Computed values

GdRbFr2Cl6 [Fm-3m, No. 225]
functional: hybrid DFT (HSE06)
calculated VBM–CBM gap: 6.17 eV

VCdBiO5 [Pna21, No. 33]
functional: hybrid DFT (HSE06)
calculated VBM–CBM gap: 3.93 eV

NpMg3Rb2F12 [R-3m, No. 166]
functional: hybrid DFT (HSE06)
calculated VBM–CBM gap: 3.97 eV

Pd5AgAu6 [Cmmm]
functional: DFT (r2SCAN)
calculated VBM–CBM gap: 0.00 eV

Cm2GeMoO8 [I-4, No. 82]
functional: hybrid DFT (HSE06)
calculated VBM–CBM gap: 3.71 eV

SnPdSe [Pca21, No. 29]
functional: DFT (r2SCAN)
calculated VBM–CBM gap: 0.00 eV

Ta8O45S8 [R-3, No. 148]
functional: hybrid DFT (HSE06)
calculated VBM–CBM gap: 2.14 eV

Nb2PuBa3O9 [P-3m1, No. 164]
functional: r2SCAN+U
calculated VBM–CBM gap: 0.00 eV

NbVW6 [Cmmm]
functional: DFT (r2SCAN)
calculated VBM–CBM gap: 0.00 eV

InAu5Sr [I-4m2, No. 119]
functional: DFT (r2SCAN)
calculated VBM–CBM gap: 0.00 eV

CuCs2Br7 [I4/mmm, No. 139]
functional: hybrid DFT (HSE06)
calculated VBM–CBM gap: 1.16 eV

Mn5O8 [C2/m, No. 12]
functional: hybrid DFT (HSE06)
calculated VBM–CBM gap: 2.34 eV

In2AuCuS4 [Fmm2, No. 42]
functional: hybrid DFT (HSE06)
calculated VBM–CBM gap: 1.75 eV

RuY2F2 [I4/mmm, No. 139]
functional: DFT (r2SCAN)
calculated VBM–CBM gap: 0.00 eV

Bi4Te2O9Br2 [P4mm, No. 99]
functional: r2SCAN+rVV10
calculated VBM–CBM gap: 2.44 eV

ZnLa2 [P4/mmm, No. 123]
functional: DFT (r2SCAN)
calculated VBM–CBM gap: 0.00 eV

NaAcCd2O4 [I4/mmm]
functional: hybrid DFT (HSE06)
calculated VBM–CBM gap: 1.15 eV

Ti13Ge3 [Pmm2, No. 25]
functional: DFT (r2SCAN)
calculated VBM–CBM gap: 0.00 eV

ScInO3 [P63/mmc]
functional: hybrid DFT (HSE06)
calculated VBM–CBM gap: 3.93 eV

Ga2Si2O7 [P21/c, No. 14]
functional: hybrid DFT (HSE06)
calculated VBM–CBM gap: 5.83 eV

La8AsP3S4 [R-3m, No. 166]
functional: r2SCAN+rVV10
calculated VBM–CBM gap: 0.00 eV

InNiAg2F8 [P2/m, No. 10]
functional: hybrid DFT (HSE06)
calculated VBM–CBM gap: 0.33 eV

In2FeLa [Cmcm, No. 63]
functional: DFT (r2SCAN)
calculated VBM–CBM gap: 0.00 eV

SnTi4N2Se [P-6m2, No. 187]
functional: hybrid DFT (HSE06)
calculated VBM–CBM gap: 0.00 eV

GaCu2TeS2 [Cc, No. 9]
functional: hybrid DFT (HSE06)
calculated VBM–CBM gap: 0.00 eV

SnPd2S3 [P-3m1, No. 164]
functional: hybrid DFT (HSE06)
calculated VBM–CBM gap: 0.00 eV

CsLiB2Cl8 [R-3]
functional: r2SCAN+rVV10
calculated VBM–CBM gap: 6.68 eV

ScRuSbO6 [P42nm]
functional: hybrid DFT (HSE06)
calculated VBM–CBM gap: 2.47 eV

C5H13Cl3N2Zn [P21, No. 4]
functional: hybrid DFT (HSE06)
calculated VBM–CBM gap: 6.71 eV

Al2SiO4F2 [Pnma, No. 62]
functional: GW (G0W0@r2SCAN)
calculated VBM–CBM gap: 10.05 eV

AlIrV6 [Pm-3, No. 200]
functional: DFT (r2SCAN)
calculated VBM–CBM gap: 0.00 eV

Ac2PrRb3Se6 [C2/m, No. 12]
functional: hybrid DFT (HSE06)
remark: 4f levels left out
calculated VBM–CBM gap: 3.05 eV